First-principles data

- AgIn8 (space group I4/mmm): r2SCAN G 6 GPa, E-modulus 16 GPa